| Crystal | Case | Theory | Remark | Shortest bond from adsorbate Cl to surface Hf [Å] | Shortest bond from adsorbate O to surface Hf [Å] | Shortest bond from adsorbate Mo to surface O [Å] | Largest change in Mo-Cl bond length on adsorption [Å] | Largest change in Mo-O bond length on adsorption [Å] |
|---|---|---|---|---|---|---|---|---|
| MoO2Cl2 adsorbed on fluorinated monoclinic HfO2(001), with 7.6 bridging F per nm² | coverage 0.95 per nm², intact | r2SCAN+rVV10 | partly dissociated, with a bond stretched by over 18%; one of several forms of this termination; the surface is metastable, as it has a lower form | 2.58 | 2.21 | 1.94 | 0.405 | 0.082 |